DFT results

* W in place of one Si atom 5.1 Å below the Si-terminated C49-TiSi2(021) surface, axes a < c < b: RPBE on rescaled rev-vdW-DF2 geometries (remark: the same calculation in rev-vdW-DF2 missed its lab check on pure metals; the real surface would probably be partly covered by its own adatoms) W_Si defect formation energy with chemical potentials from solid W and solid Si 2.48 eV
* ferromagnetic Ni(111) slab with one Ge-for-Ni substitution 2.0 Å below the surface: BEEF-vdW on rescaled rev-vdW-DF2 geometries (remark: the same calculation in rev-vdW-DF2 missed its lab check on pure metals) Ge-for-Ni substitutional energy E_subst (reference states: pure solid Ge, pure ferromagnetic solid Ni) -0.77 eV, seg. energy (ref. like site at depth 4.0 Å, negative favors this site) -0.01 eV
* one Cu atom filling a single Co vacancy 0.2 Å beneath the Al/Co-terminated (110) facet of CoAl: RPBE on rescaled rev-vdW-DF2 geometries (remark: the same calculation in rev-vdW-DF2 missed its lab check on pure metals) Cu-for-Co substitutional energy E_subst (reference states: pure solid Cu, pure ferromagnetic solid Co) -0.09 eV, seg. energy (ref. like site at depth 4.1 Å, negative favors this site) -1.04 eV
* Pt in place of one Ru atom 0.8 Å below the stepped Ru(10-15) surface: RPBE on rescaled rev-vdW-DF2 geometries (remark: the same calculation in rev-vdW-DF2 missed its lab check on pure metals) Pt_Ru defect formation energy with chemical potentials from solid Pt and solid Ru -0.52 eV, seg. energy (ref. like site at depth 3.9 Å, negative favors this site) -0.51 eV
* Ir substituted at the W position in non-crystalline W2N, mean of the per-site values: PBEsol on r²SCAN geometries (remark: not checked against measurements; a learned potential made the glass) energy of substitution with Ir and W chemical potentials taken from the bulk elements -0.43 eV
* Ta in place of one Cu atom 1.2 Å below the Cu(110) surface: rev-vdW-DF2 (remark: this method missed its lab check on pure metals) Ta_Cu defect formation energy with chemical potentials from solid Ta and solid Cu 1.10 eV, seg. energy (ref. like site at depth 3.7 Å, negative favors this site) -0.08 eV
* Mo in place of one Si atom 0.4 Å below the Si-terminated TaSi2(10-12) surface: rev-vdW-DF2 (remark: this method missed its lab check on pure metals) Mo_Si defect formation energy with chemical potentials from solid Mo and solid Si 2.24 eV, seg. energy (ref. like site at depth 4.2 Å, negative favors this site) 0.13 eV
* Ru substituted at the Nb position in non-crystalline Ni60Nb40, mean of the per-site values: r2SCAN meta-GGA (remark: not checked against measurements; a learned potential made the glass; only 2 sites gave a value) energy of substitution with Ru and Nb chemical potentials taken from the bulk elements 0.10 eV
* substitutional As at the Co site 0.9 Å below the Co/Si-terminated CoSi(100) surface, optimized geometry has As off its nominal site: BEEF-vdW on rescaled rev-vdW-DF2 geometries (remark: the same calculation in rev-vdW-DF2 missed its lab check on pure metals; the clean slab may be magnetic) ΔE for host + AsH3(g) → host with As replacing one Co + 3/2 H2(g) + Co(s, ferromagnetic) -0.26 eV
* single ruthenium solute atom on a substitutional site 5.2 Å below the (111) surface of molybdenum: BEEF-vdW on rescaled rev-vdW-DF2 geometries (remark: the same calculation in rev-vdW-DF2 missed its lab check on pure metals) Ru_Mo defect formation energy with chemical potentials from solid Ru and solid Mo 0.54 eV
* Ge_Si in PtSi(011) (Si termination, depth 1.9 Å), b < a < c setting: r²SCAN+rVV10 on rescaled rev-vdW-DF2 geometries (remark: the same calculation in rev-vdW-DF2 missed its lab check on pure metals) Ge_Si defect formation energy with chemical potentials from solid Ge and solid Si 0.51 eV, seg. energy (ref. like site at depth 5.1 Å, negative favors this site) 0.04 eV
* Sb in place of one Al atom 5.4 Å below the Al-terminated Al3Ti(110) surface: rev-vdW-DF2 (remark: this method missed its lab check on pure metals) E_subst for Sb replacing Al, with μ(Sb) = E(SbH3, gas) − (3/2)E(H2, gas) and μ(Al) = E(solid Al) per atom -1.19 eV